[PBEsol] polar Pca2₁ Hf0.5Zr0.5O2 with cation-site fractions of 12.5% La and 6.25% Mo, σ = 0, single SQS configuration, Hf13Zr13La4Mo2O64 (remark: not checked against measurements): mean electronic dielectric constant = 5.48
[LDA on r²SCAN+rVV10 geometries] a shorted capacitor of polar (Pca21) Hf0.5Zr0.5O2 (111) between Ru(0001) electrodes, 6 cation planes thick, ordered alloy, hcp Ru strained to fit the film, abrupt single-domain model, polarization counted from cubic fluorite, with Ge in place of all the outermost cations at its top interface, polarized away from the top interface (remark: not checked against measurements): change in the top electron barrier on going from the stoichiometric to the off-stoichiometric interface = 0.60 eV
[r²SCAN+rVV10] hydroxylated α-cristobalite SiO2(101) (single silanols, 4.9 OH/nm²), band of the O-H stretch of hydrogen-bonded OH bonded to Si (one mode per cell) at the reacting site after the step O-H* + HfCl4 → O-HfCl3* + HCl, simulation cell of 1.6 nm² (remark: the product may have lower forms): average length of the stretching bonds = 0.969 Å, Cartesian spring constant between the bonded atoms along the internuclear axis = 45.3 eV/Å², H···Cl hydrogen-bond length = 2.26 Å
[r²SCAN+rVV10 on rescaled rev-vdW-DF2 geometries] Sc in place of one Si atom 0.5 Å below the Si/Ti-terminated C54-TiSi2(131) surface, axes a < b < c, Sc relaxes off the site (remark: the same calculation in rev-vdW-DF2 missed its lab check on pure metals; a host atom moved far off its site): E_f(Sc_Si) with respect to solid Sc and Si = -0.40 eV, energy change on moving the impurity to this site from an equivalent site 4.6 Å below the surface = -1.46 eV
[rev-vdW-DF2] atomic H on the Mo(111) surface, the most weakly bound atom of an adsorbed layer of 15.5 H atoms/nm² (8 per cell), with the others left on the surface, most stable site: frozen-host frequency of the lowest-lying of the three vibrational modes of the hydrogen atom = 406 cm-1, ν_mid(H) (middle of 3 modes, fixed host) = 1135 cm-1, highest of three vibrational eigenfrequencies with only the H atom free to move = 1335 cm-1
[DD-PBE0 on HSE06 geometries] wurtzite aluminum nitride, magnesium–zirconium defect pair (Mg(Al)–Zr(Al)), charge -1, spin 1/2, about Cs symmetry, nucleus: Zr with 5 N at 1.99 to 2.73 Å, part of the defect and with the most spin (remark: hardly checked against measurements for such a metal; much of the isotropic part may be the PAW potential's error; the isotropic part is numerically unsure by about 3 MHz; the orbital term is left out, and may be large; the isotropic part lacks core polarization): ⁹¹Zr isotropic hyperfine coupling constant = 108 MHz
[LAK on r²SCAN geometries] amorphous In-Ga oxide (In:Ga = 2:1), O atom (bonded to 3 In and 1 Ga; 2.08 Å from the defect) at an O vacancy holding two H (charge +2; as one H on metal and a hydroxyl; the missing O was bonded to 1 In and 2 Ga; nearest metals Ga at 2.0 Å, Ga at 2.1 Å, In at 2.4 Å, In at 3.0 Å and Ga at 3.7 Å) (remark: such values missed their lab check; a learned potential made the glass): ¹⁷O NMR quadrupolar coupling parameter C_Q = -2.22 MHz
[LAK on r²SCAN geometries] amorphous indium zinc oxide with an atomic In:Zn ratio of 1:5, In atom (bonded to 4 O and 1 H; to 4 O without the defect; 1.87 Å from the defect) at an O vacancy holding one H (charge -1; as H on metal; the missing O was bonded to 2 In and 1 Zn; nearest metals In at 1.7 Å, Zn at 1.8 Å, In at 2.6 Å, Zn at 2.8 Å and In at 3.0 Å) (remark: such values missed their lab check, which had only other elements; a learned potential made the glass; it may ionize in a larger cell; metals trap two of the electrons, and in HSE06 such forms are almost never as stable as charge +1): QCC C_Q for In-115 = 183 MHz